First-principles data

dissociation of adsorbed AlH(CH$_{3}$)$_{2}$ into adsorbed Al(CH$_{3}$)$_{2}$ and H on the Ru-covered, Al-terminated RuAl(100) surface (22.3 Ru nm⁻²), supercell area of 1.07 nm² by optB88-vdW//rev-vdW-DF2 (remark: the same calculation in rev-vdW-DF2 missed its lab check on clean surfaces' barriers; a bond is so stretched that an adsorbate may be little more than its pieces; the program warned about an electronic state; an adsorbed state may be short-lived; it may split as it lands; the layer has a lower arrangement that the search missed; the layer is metastable; the top lies below the separated reactants or products) => activation energy from the adsorbed reactant -0.01 eV
bond-breaking step HCOOH* → COOH* + hydrogen adatom on iridium (211) with a preadsorbed CO density of 9.1 nm⁻², supercell area of 1.09 nm² by r2SCAN+rVV10//rev-vdW-DF2 (remark: the same calculation in rev-vdW-DF2 missed its lab check on clean surfaces' barriers) => activation energy from the adsorbed reactant 0.74 eV, activation barrier for the back reaction starting from separately adsorbed products 1.29 eV
SiH$_{3}$CH$_{3}$(ads) → CH$_{3}$(ads) + SiH$_{3}$(ads) on CoSi(100) (Co/Si termination, Co precoverage 20.5 nm⁻²), supercell area of 1.17 nm² by rev-vdW-DF2 (remark: this method missed its lab check on clean surfaces' barriers; a pose with a barely broken bond is lower; an adsorbed state may be short-lived; it may split as it lands; the path may rise further; only an estimate, as no saddle converged; further bonds break past the saddle) => activation energy from the adsorbed reactant 0.25 eV
reaction Ru(C6H6)(chd)* → Ru(cyclo[CH2CHCHCHCHCH])(C6H6)* + H* on Ru(0001) precovered with 7.5 CO per nm², 1.59 nm² cell, chd: 1,3-cyclohexadiene by r2SCAN+rVV10//rev-vdW-DF2 (remark: the same calculation in rev-vdW-DF2 missed its lab check on clean surfaces' barriers) => activation energy from the adsorbed reactant 1.16 eV, E$_{TS}$(covered) − E$_{TS}$(clean), both relative to the gas phase -0.35 eV
ligand-release step Mo((CH$_{3}$)$_{3}$CN)2(N(CH$_{3}$)$_{2}$)2_ads → Mo((CH$_{3}$)$_{3}$CN)(N(CH$_{3}$)$_{2}$)2_ads + (CH$_{3}$)$_{3}$CN_ads on Al-precovered Mo(110) (14.3 Al per nm²), supercell area of 1.75 nm² by r2SCAN+rVV10//rev-vdW-DF2 (remark: the same calculation in rev-vdW-DF2 missed its lab check on clean surfaces' barriers; the saddle has no imaginary mode on a rigid slab) => activation energy from the adsorbed reactant 0.49 eV, E$_{TS}$ relative to the gas-phase reactant -2.07 eV, E$_{TS}$(covered) − E$_{TS}$(clean), both relative to the gas phase 2.75 eV
adsorbed HCHO → adsorbed HCO + adsorbed H on η2-CuAl(001) with Al/Cu termination, lattice axes labelled so that b < c < a by r2SCAN+rVV10//rev-vdW-DF2 (remark: the same calculation in rev-vdW-DF2 missed its lab check) => activation energy from the adsorbed reactant 0.88 eV, E$_{TS}$ relative to the gas-phase reactant -1.35 eV
the reaction HCOOH* → COOH* + H* on Rh(211) precovered with 5.6 Cl per nm², 1.07 nm² cell by rev-vdW-DF2 (remark: this method missed its lab check on clean surfaces' barriers; the barrier may be too high, as the path starts above the reactants' lowest state) => activation energy from the adsorbed reactant 0.60 eV, E$_{TS}$(covered) − E$_{TS}$(clean), both relative to the gas phase 0.87 eV
decomposition of SiI$_{3}$CH$_{3}$* to CH$_{3}$* + SiI$_{3}$* on the Si-terminated (10$\bar{1}$1) facet of hexagonal-phase MoSi$_{2}$ by r2SCAN+rVV10//rev-vdW-DF2 (remark: the same calculation in rev-vdW-DF2 missed its lab check) => activation energy from the adsorbed reactant 1.78 eV, E$_{TS}$ relative to the gas-phase reactant 1.06 eV